DFT results

ZrNb3C4 (R-3m) / DFT-PBEsol / volume: 11 A^3/atom
hexagonal WReTe4 (P-6m2), under an applied pressure of 6 GPa / r2SCAN+rVV10 / volume: 23 A^3/atom
Fe5B2Si (I4/mcm) / DFT-r2SCAN (remark: doubtful) / volume: 10 A^3/atom
AgLiS (Cmcm), -2% biaxial strain in the (010) plane / PET-OMAD-S (machine-learned potential) / volume: 17 A^3/atom